Calculated properties

crystal, space group, case, theory, remark, result, measured
CoRh2Te4, -, "thin (001)-oriented layer, about 12 Å thick (on the ordered crystal's own axes), with S for the outermost Te", HISS, doubtful: this k-mesh is coarse for a metal, E_vac − EF 5.46 eV, -
ScRhIn5, "P4/mmm, No. 123", "neutral Rh vacancy, 28-atom cell", rMS-RPBEl, -, density of states N(E) averaged over approximately EF ± 0.4 eV 0.387 states/eV per atom, -
SrZnOTe(100), "Cmc21, No. 36", 4.2 Å film, DFT-HSE06, -, "calculated direct gap Eg,dir 3.138 eV", -
Pu, Fddd, "(010) surface, 9.7 Å film", DFT-HSE06, -, calculated electronic band gap 0.00 eV, "bulk Pu (γ, orthorhombic, Fddd): band gap = 0 eV (metallic, no gap)"